Simulation summary

We ran HSE06 on N on the O site neighboring an In-site vacancy in bixbyite indium sesquioxide (charge +1, spin 1/2, on the In site with 6 O at a mean 2.19 Å, about C1 symmetry, nucleus: In with 5 O at 2.09 to 2.24 Å, 3.45 Å from the atom with the most spin) (remark: this charge is never the stable one; the isotropic part lacks core polarization) and found that its isotropic ¹¹⁵In hyperfine coupling a is 6.40 MHz and its axial ¹¹⁵In hyperfine coupling b (A∥ = a + 2b) is 0.91 MHz.